| Crystal | Space group | System | Method | Remark | Result |
|---|---|---|---|---|---|
| dimerized Si(100) (2×1) with a single F chemisorbed on every dimer atom | - | one impact of a neutral 5 eV H atom, incident along the normal, aimed at a point 0.1 Å from the highest Si atom, on a line that passes 0.59 Å from F 1.5 Å above the top and 0.10 Å from Si at the top, slab at 0 K, depths below the host's highest atom, negative above it | r2SCAN molecular dynamics | one trajectory, not a mean | projectile depth at 13.9 fs -1.14 angstrom; projectile depth at 16.7 fs -0.80 angstrom; projectile depth at 30.9 fs -1.19 angstrom; projectile depth at 47.2 fs -0.76 angstrom; projectile depth at 66.8 fs -1.42 angstrom; projectile depth at 86.2 fs -3.02 angstrom |
| ordered Sc0.125Al0.875N | #8 | Pd interstitial, an ordered alloy | DD-RSH-CAM | a lower state may be missing; not converged with the cell's size; less sure for a partly filled d or f shell; a charge may not be stable; this method missed its lab check | (0/2-) defect level above the top of the valence band 5.83 eV; (0/2-) defect level below the bottom of the conduction band 0.17 eV |
| amorphous In-Ga-Zn-O (In:Ga:Zn = 3:2:1) | - | In atom (neighbours O at 2.05, 2.11, 2.11, 2.22 and 2.26 Å; nearest metal Ga at 2.91 Å; 2.28 Å from the defect) at an O vacancy (charge +2; the missing O was bonded to 1 In and 2 Ga; nearest metals In at 2.3 Å, Ga at 2.3 Å, Ga at 2.4 Å, In at 2.9 Å and In at 3.4 Å) | r2SCAN ΔSCF | not checked against measurements; a learned potential made the glass; includes a lasting rearrangement of the glass; without the cell's charged background, about 0.2 eV higher per unit of positive charge | In 3d chemical shift in binding energy, referenced to the average of all In sites in the defect-free film 0.51 eV |
| gaseous Cr(CO)5(CNMe) | - | name: pentacarbonyl(methyl isocyanide)chromium | G0W0@ωB97X-D3(BJ)//ωB97X-D3(BJ) | not checked against measurements | ionization energy of occupied level 7, counted from the highest, degenerate levels grouped 15.1 eV; ionization energy of occupied level 8, counted from the highest, degenerate levels grouped 15.6 eV; ionization energy of occupied level 9, counted from the highest, degenerate levels grouped 16.4 eV; ionization energy of occupied level 10, counted from the highest, degenerate levels grouped 16.8 eV; ionization energy of occupied level 11, counted from the highest, degenerate levels grouped 18.3 eV; ionization energy of occupied level 12, counted from the highest, degenerate levels grouped 18.9 eV |
| C54-TiSi2(111) surface step Si3H8(a) → SiH3SiHSiH3(a) + H(a) (Si-terminated, 3.7 N(CH3)2/nm² preadsorbed) | - | 1.36 nm² cell | optB88-vdW//rev-vdW-DF2 | the same calculation in rev-vdW-DF2 missed its lab check on clean surfaces' barriers; the surface itself rearranges; the layer rearranges into a higher form than its reference, and a lower one may exist | reverse reaction barrier with respect to separately adsorbed products 0.59 eV |
| Zn4SeS3 | P-43m | Cl on Se's site, an ordered alloy, in the growth that favours it most, with chemical potentials relative to the elements of -2.07 eV for Cl and -1.7 eV for Se | r2SCAN with HSE06 band edges + a hydrogenic model with r2SCAN's band mass | not checked against measurements | charge-state 0 formation energy (EF at the VB maximum) 1.68 eV |
| pristine AlN(10-10) | - | N atom (in C9H24HfN3; bonded to 2 C and Hf) of reacted Hf(NEtMe)4 (split into C9H24HfN3 (on Al and N) and C3H8N (on Al)), coverage 0.59 per nm² | HSE06 ΔSCF on r2SCAN+rVV10 geometries | not checked against measurements; other products may be lower | N 1s core-level shift relative to N bonded to 2 C and one Hf in gas-phase Hf(NEtMe)4 0.07 eV |
| alpha-alumina | - | Zn substituting for Al complexed with Zr substituting for Al, in its lowest form at each charge | HSEsol | the supercell may bias an open shell's anisotropy; not checked against measurements | dE_f/dε_∥ ((001) biaxial strain, tension positive, charge state -1, EF = E_VBM) -557 meV/%; strain derivative of the defect formation energy for uniaxial stress along [100] (tensile strain positive), charge state -1, EF at the VBM, minimum over defect orientations -218 meV/%; upper limit over orientations of the formation energy vs. tensile strain slope, uniaxial stress along [100], charge -1, Fermi energy at the valence band edge -183 meV/% |
| (CH3)3CNH(a) → CH3C(CH3)NH(a) + CH3(a), HfN(100), Hf/N termination | - | - | RPBE//rev-vdW-DF2 | - | Ea from the adsorbed reactant 1.45 eV |
| amorphous Nb2O5 | - | reaction Nb-O + NH3 → Nb-NH2 + H-O of one molecule with one Nb-O bond, at one 1.86 Å bond picked for a low product, with the attacked Nb bonded to 5 O, and the leaving O to 2 Nb at an angle of 110° to the bond | r2SCAN on r2SCAN+rVV10 geometries | the same calculation in r2SCAN+rVV10 missed its lab check on reaction energies; a learned potential made the glass; other bonds change too; the search is unsure in glasses with a metal; the attacked bond doesn't fully break; counted from a lower form of the glass | net reaction energy E_rxn (reference: molecule in vacuum and empty glass matrix, negative values favorable) -0.72 eV |
| CO adlayer on the Al-terminated Ni2Al3(10-11) surface | - | 1.21 nm² cell | rev-vdW-DF2 | not checked against measurements; lies above a mixture of thinner and denser layers in rev-vdW-DF2 | average adsorption energy per adsorbate at a coverage of 8.3 nm⁻² (negative if bound) -0.88 eV |
| bare m-HfO2(-111) | - | band of the skeletal bend at Si bonded to two C, N and O (mixed with the antisymmetric Hf-O stretch of O bonded to two Hf and Si; the higher in wavenumber of 2 such; one mode per cell) at the reacting site after the step SiMe2(NMe2)2 → SiMe2(NMe2)* + NMe2*, 1.3 nm² cell | rev-vdW-DF2 | not checked against measurements; the product may have lower forms; less sure, as it couples to atoms that were held | IR intensity per cell with the field normal to the surface 5.5 km/mol |
| O vacancy with 2 added F atoms near the amorphous HfO2/amorphous Al2O3 interface | - | 0.1 Å into the amorphous Al2O3 from interface 1 | HISS | one site in one model; includes a wider rearrangement of the stack; involves a charge at which the stack's own anions bond to each other; its depth differs with its charge; the same calculation in HSE06 missed its lab check | thermodynamic transition level ε(+2/0) relative to the valence band maximum of amorphous HfO2 1.87 eV |
| product complex (PC) for AlH(CH3)2 + H2O2 → AlH(CH3)(OOH) + CH4 (protolysis, gas phase) | - | singlet | r2SCAN-D4//ωB97X-D3(BJ) | not checked against measurements | ΔH_298 with respect to the isolated reactants -169.3 kJ mol⁻¹ |
| CHCHCH on Pt(111) | - | - | rev-vdW-DF2 | this method missed its lab check | formation energy (reference species: CH4(g), H2(g)) 2.82 eV |
| the aqueous cleavage of the Si-O bond of Si(OSiH3)(OH)2-OH (a cluster model of SiO2) by water | - | 3 further explicit waters, in pure water, associative path | LC-ωPBE-D3(BJ)/SMD//B3LYP-D4 | this method missed its lab check | complexation free energy at 25 °C (reactant complex minus separated reactants) 11.9 kJ mol⁻¹; ΔG‡(TS1) vs. separated reactants (Si–O formation, 25 °C) 58.8 kJ mol⁻¹; relative Gibbs energy of intermediate 1 (adduct, 25 °C, separated reactants = 0) 56.6 kJ mol⁻¹; G(INT2, adduct) − G(separated reactants) at 25 °C 83.9 kJ mol⁻¹; ΔG(separated reactants → adduct IM3) at 25 °C 54.8 kJ mol⁻¹; ΔG(isolated reactants → Si–O cleavage TS4) at 25 °C 60.9 kJ mol⁻¹ |